First-principles data

r²SCAN+rVV10 run on LaAg4Zn (F-43m), Ni_Ag, 1-in-16 replacement finished: substitution energy E_sub = 0.33 eV
GAM run on Al2CO (I-42d), (110) surface, 9.4 Å film finished: E_surf = 1.56 J m⁻²
DFT (LDA) run on (10-10)-oriented Sc2C surface (P-3m1), 5.7 Å thick film (remark: doubtful: it includes the strain energy of another functional's geometry) finished: E_surf = 1.86 J m⁻²
DFT-r2SCAN run on Mg3Cd3Se2Te4 (P3m1), Zn_Mg (site 2 of 3), 1-in-9 replacement finished: a-axis lattice constant = 4.477 Å, length of lattice vector c = 21.90 Å, average nearest-neighbor distance at the 4-coordinate dopant site = 2.614 Å, volume change per atom = -0.822 %
DFT-HSE06 run on Ga2B3P5 (Imm2), Si substituting for P (next to 1 B), 1 in 15 finished: calculated E_gap (HOMO-LUMO) = 0.000 eV
EAM (force field) run on (110)-oriented FePtCu surface (Imm2), 8.6 Å thick film finished: E_surf = 2.25 J m⁻²
r²SCAN+rVV10 run on CaNiN (P42/mmc) finished: density of states N(E) averaged over approximately EF ± 0.4 eV = 0.458 states/eV per atom
DFT-HSE06 run on (11-20)-oriented PdNi3GeSi surface (P3m1), 4.0 Å thick film finished: density of states N(E) averaged over approximately EF ± 0.2 eV = 0.656 states/eV per atom